Computed values

* splitting of surface-bound HCOOH into surface-bound HCOO and H on the iridium (211) surface already carrying 1.6 ethylcyclopentadienyl ligands per square nanometer, 1.82 nm² cell: harmonic transition-state theory on optB88-vdW//rev-vdW-DF2 (remark: the same calculation in rev-vdW-DF2 missed its lab check on clean surfaces' barriers) log10 of the forward rate constant in s⁻¹ (200 °C) 13.0, log10 of the forward rate constant in s⁻¹ (300 °C) 13.1, log10 of the forward rate constant in s⁻¹ (400 °C) 13.1, log10 of the backward rate constant in s⁻¹ (300 °C, per site at unit coverages) 2.4
* reaction Ni(Me-amd)2* + O* → Ni(Me-amd)* + CH3NC(CH3)(O)NCH3* on Ni(111), Me-amd: N,N'-dimethylacetamidinate: harmonic transition-state theory on optB88-vdW//rev-vdW-DF2 (remark: the same calculation in rev-vdW-DF2 missed its lab check on barriers; only an estimate, as no saddle converged) log10 of the forward rate constant in s⁻¹ (200 °C, per site at unit coverages) -14.7, log10 of the forward rate constant in s⁻¹ (300 °C, per site at unit coverages) -9.8, log10 of the forward rate constant in s⁻¹ (400 °C, per site at unit coverages) -6.3, log10 of the backward rate constant in s⁻¹ (300 °C, per site at unit coverages) 1.5
* reaction CCHCHCCHC* → CHCCHCHC* + C* on Mo/Si-terminated tetragonal MoSi₂(110): harmonic transition-state theory on rev-vdW-DF2 (remark: this method missed its lab check on barriers) log10 of the forward rate constant in s⁻¹ (200 °C) -4.3, log10 of the forward rate constant in s⁻¹ (300 °C) -1.1, log10 of the forward rate constant in s⁻¹ (400 °C) 1.1, log10 of the backward rate constant in s⁻¹ (300 °C, per site at unit coverages) -0.2
* Mo(CH₂CHCH₂)₄(a) → Mo(CH₂CHCH₂)₃(CH₂CHCH)(a) + H(a) on the Mo(110) surface with a preadsorbed hydrogen density of 11.4 atoms/nm², 1.75 nm² cell: harmonic transition-state theory on r²SCAN+rVV10//rev-vdW-DF2 (remark: the same calculation in rev-vdW-DF2 missed its lab check on clean surfaces' barriers; may be too fast, as any rise to the separated fragments isn't counted) log10 of the forward rate constant in s⁻¹ (200 °C) 8.1, log10 of the forward rate constant in s⁻¹ (300 °C) 8.9, log10 of the forward rate constant in s⁻¹ (400 °C) 9.4